Compound & Case & Functional & Remark & Bond-averaged Cl-Ga ICOHP for added Cl atoms with Ga coordination number 1 [eV] & avg. Cl-Ga bond order from ICOBI, added Cl on 1 Ga \\
\hline
GaN(101̄0) with one OH on each top Ga and one H on each top N, after 2.0 OH per nm² are replaced by Cl & 0.99 nm² surface cell & r2SCAN+rVV10 & from a provisional projection & -6.75 & 0.84 \\